Task: estimate the WC result for RuPd₂NiSi₈ (Cm, monoclinic) (remark: doubtful: it includes the strain energy of another functional's geometry).
Answer: E_form -0.34 eV atom⁻¹

Q: What does PBEsol give for CdZnTiSe₄ (I-4, tetragonal) (biaxial ε_∥ = -3%, (001) plane)?
A: The unit cell dimension a is 5.401 Å, the cell length c is 11.81 Å, the crystal density is 5.223 g cm⁻³, the mean NN distance is 2.432 Å, the minimum first-shell distance around Se is 2.392 Å and the maximum first-shell bond length around selenium is 2.621 Å.

Task: estimate the LDA (VWN) result for Mn₄AuZn₃ (P4/mmm, tetragonal) (uniaxial [100] strain of +1%, laterally clamped).
Answer: magnetic moment 1.68 μ_B/atom

Q: What does HSE06 give for PbSnS₂ (Fd-3m, cubic) (remark: doubtful: the step to a band edge, which was taken from another method's bands, may not hold here)?
A: The theoretical electronic band gap is 0.00 eV.
Experimentally, PbSnS2 (Pnma) has an optical gap of 1.05 eV.

Task: estimate the LDA result for NiIn3 (Immm).
Answer: density of states N(E) averaged over approximately E_F ± 0.2 eV 0.427 states/eV per atom and average Fermi velocity 8.884 10⁵ m/s

Q: What does r²SCAN give for ordered PbS₀.₅Te₀.₅ (P4/nmm, tetragonal)?
A: The theoretical electronic band gap is 0.55 eV.

Task: estimate the PBE result for AlBN₂ (Cm, monoclinic).
Answer: static dielectric constant ε_0 10.8

Q: What does PET-OMat-S (machine-learned potential) give for GaVCSi (P3m1)?
A: The E_form is 0.51 eV atom⁻¹.

Q: What does SevenNet-0 (machine-learned potential) give for InAlAsSb (P3m1, trigonal)?
A: The volume per atom is 29.9 A^3/atom.

Task: estimate the PBEsol result for ordered HgS₀.₅Te₀.₅ (P3m1, trigonal).
Answer: unit cell dimension a 4.381 Å, cell length c 7.204 Å, crystal density 7.778 g cm⁻³, mean NN distance 2.620 Å, minimum first-shell distance around Te 2.769 Å and maximum first-shell bond length around tellurium 2.813 Å

Task: estimate the PBE result for an isolated sheet of WO₂ (tungsten(IV) oxide).
Answer: electron effective mass 0.37 m_e

Task: estimate the PBE result for In₃BAl₂N₆ (Cm, monoclinic).
Answer: theoretical minimum direct band gap 0.863 eV

Task: estimate the SevenNet-0 (machine-learned potential) result for Zn3Bi2 (Pn-3m).
Answer: minimum optical phonon frequency ω_min at the Γ point (imaginary modes negative) -46.07 cm^-1

Task: estimate the PBE result for MnAs (manganese monoarsenide) (P6₃/mmc, hexagonal).
Answer: density of states N(E) averaged over approximately E_F ± 0.2 eV 0.702 states/eV per atom, degree of spin polarisation around E_F -16.45 % and largest single-site spin moment (m_max) 2.514 μ_B
In experiments on it, the ordered moment is 3.4 μB (NiAs type, for Mn).

Task: estimate the Stillinger-Weber (force field) result for Cd₂Zn₃S₃Te₂ (R3m, rhombohedral) (biaxial ε_∥ = -0.5%, (11-20) plane).
Answer: volume per atom 24.8 A^3/atom

Q: What does PW91 give for ordered Hf₀.₅Ti₀.₅N (P-3m1, trigonal)?
A: The DOS at E_F is 0.418 states/eV per atom and the average Fermi velocity is 4.052 10⁵ m/s.